Simulation summary

[PET-OMat-S (machine-learned potential)] GaSb (gallium antimonide): K0 = 46 GPa [observed: bulk modulus = 57 GPa (zincblende)]
[MACE-MPA-0 (machine-learned potential)] MnFeCoNi2 in Pm, 1 + 1 superlattice: K0 = 148 GPa